Calculated properties

* monoclinic Ge7C (Cm, no. 8): AM05 electronic density of states near the Fermi level (within about 0.2 eV) 0.075 states/eV per atom